{"formula": "K3TlPd3O8", "sg": "C2/m", "xc": "r²SCAN", "Pd–O nearest-neighbor distance [Å]": 2.01, "Tl–O nearest-neighbor distance [Å]": 2.24, "K–O nearest-neighbor distance [Å]": 2.55}